Task: estimate the r²SCAN result for CaC2O4 (C2/m).
Answer: elastic constant (C46) -0.8 GPa

Q: What does r²SCAN give for Er2ReC2 (Pnma, #62)?
A: The elastic constant (C11) is 265 GPa, the elastic constant (C12) is 57.9 GPa, the elastic constant (C13) is 85.8 GPa, the elastic constant (C22) is 307 GPa, the elastic constant (C23) is 67.5 GPa and the elastic constant (C33) is 244 GPa.

Q: What does r2SCAN+U give for Cs2Co(SO4)2·6H2O (P21/c)?
A: The elastic constant (C44) is 8.7 GPa, the elastic constant (C55) is 13.8 GPa, the elastic constant (C66) is 5.5 GPa, the elastic constant (C15) is -5.7 GPa, the elastic constant (C25) is 0.6 GPa and the elastic constant (C35) is -3.3 GPa.

Q: What does r2SCAN+rVV10 give for Bi2SbTe3 (P-3m1, #164)?
A: The elastic constant (C11) is 75.2 GPa, the elastic constant (C12) is 20.4 GPa, the elastic constant (C13) is 22.4 GPa, the elastic constant (C33) is 35.6 GPa, the elastic constant (C44) is 24.2 GPa and the elastic constant (C14) is -13.3 GPa.

Q: What does r²SCAN give for Y2Rh2Bi (P4/mbm, #127)?
A: The elastic constant (C11) is 144 GPa, the elastic constant (C12) is 89.4 GPa, the elastic constant (C13) is 82.6 GPa, the elastic constant (C33) is 134 GPa, the elastic constant (C44) is 41.0 GPa and the elastic constant (C66) is 29.5 GPa.

Q: What does r²SCAN give for DyNi4B (P6/mmm)?
A: The elastic constant (C11) is 288 GPa, the elastic constant (C12) is 109 GPa, the elastic constant (C13) is 120 GPa, the elastic constant (C33) is 326 GPa and the elastic constant (C44) is 76.1 GPa.

Task: estimate the r2SCAN+U result for NdNiB5O10 (P21/c).
Answer: elastic constant (C46) 2.7 GPa

Task: estimate the r²SCAN result for Ho2Ni12P7 (P-6).
Answer: elastic constant (C11) 309 GPa, elastic constant (C12) 146 GPa, elastic constant (C13) 128 GPa, elastic constant (C33) 280 GPa and elastic constant (C44) 74.5 GPa

Q: What does r²SCAN give for Nd2SiO4Se (Pbcm)?
A: The elastic constant (C44) is 57.0 GPa, the elastic constant (C55) is 49.7 GPa and the elastic constant (C66) is 55.3 GPa.

Q: What does r²SCAN give for Hf2ON2 (P1, #1)?
A: The elastic constant (C24) is 1.6 GPa, the elastic constant (C25) is 3.6 GPa, the elastic constant (C26) is -7.0 GPa, the elastic constant (C34) is 3.3 GPa, the elastic constant (C35) is 1.6 GPa and the elastic constant (C36) is 9.4 GPa.

Task: estimate the r²SCAN result for LaCoGa (P21/c, #14).
Answer: elastic constant (C11) 108 GPa, elastic constant (C12) 57.6 GPa, elastic constant (C13) 47.5 GPa, elastic constant (C22) 87.0 GPa, elastic constant (C23) 55.4 GPa and elastic constant (C33) 124 GPa

Task: estimate the r2SCAN+U result for Y2NiF8 (C2/m).
Answer: elastic constant (C46) 17.3 GPa